crystal  space group  case  method  remark  result  experimental value
KBr  Fm-3m  in the KI lattice  B3PW91  -  calculated VBM–CBM gap 5.47 eV  unstrained KBr (phase not stated): band gap = 7.4 eV (single crystal, direct)
Zn2SSe  P3m1  -  PET-MAD-S 1.6 (machine-learned potential)  -  formation energy -0.93 eV/atom  -
AlYO3  R-3c  -  DFT-PBE  doubtful: it includes the strain energy of another functional's geometry  ΔE (vs. Pm-3m phase) -103.7 meV/atom  -
VBiBr6  -  two-dimensional (2D) nanosheet, uniaxial strain of +3% parallel to the shortest primitive vector, no Poisson relaxation  DFT-PBE  -  ionization potential (IP) 5.84 eV  -
TaNbTiN3  Amm2  -  SevenNet-0 (machine-learned potential)  without LO-TO splitting  highest optical phonon frequency at Γ 575 1/cm  -
Fe3LaBa2O9  P-3m1  -2% uniaxial strain parallel to [11-20]  DFT (LDA)  -  magnetization M 0.62 μB per atom  -
Zn6AuNi5  Pmmm  +1% uniaxial strain parallel to [100]  PET-OMat-S (machine-learned potential)  -  strain energy 0.253 meV/atom; uniaxial stress (+ tensile, − compressive) 0.661 GPa  -
Ti4CN3  C2/m  +0.8% uniaxial strain parallel to [100]  DFT (LDA)  -  density of states within about 0.2 eV of the Fermi energy 0.361 states/eV per atom; strain energy 0.908 meV/atom; uniaxial stress (+ tensile, − compressive) 3.876 GPa  -